DFT results

Crystal  Symmetry  Case  Theory  Remark  Result
Ga3BN2P2  P3m1, no. 156  -  HSE06  doubtful: it includes the strain energy of another functional's geometry  energy of formation -0.3 eV/atom
(10-10) Ni3In2 surface  P63/mmc, no. 194  9.0 Å thick  HSE06  doubtful: it includes the strain energy of another functional's geometry  surface energy 1.3 J/m2